Formula & Space group & System & Functional & Result \\
\hline
Zr4VCrN6 & C2/m, monoclinic & - & MACE-MPA-0 (machine-learned potential) & wavenumber of the lowest-lying optical phonon at the Brillouin zone centre (negative if imaginary) 72.64 1/cm \\
ScRhGe & P-62m & +1.6% uniaxial strain along [11-20] & r2SCAN meta-GGA & density of electronic states g(E) within roughly 0.2 eV on either side of the Fermi level 0.383 states/eV per atom; elastic strain energy 2.532 meV per atom; axial stress under uniaxial loading (tensile positive) 2.976 GPa \\
NbNiGe & Pnma, orthorhombic & (001) in-plane biaxial strain of +1% & PET-MAD-S 1.6 (machine-learned potential) & elastic strain energy 2.492 meV per atom; mean in-plane normal stress in the tension-positive convention 2.777 GPa \\
TaW2S6 & Cm, monoclinic & uniaxial strain ∥ [010]: -0.8% & rev-vdW-DF2 & mean atomic volume 18 Å³/atom \\